With WC, we obtain for Nb2CSn MAX phase (P6_3/mmc) a DOS near EF (about ±0.2 eV) of 0.438 states/eV per atom.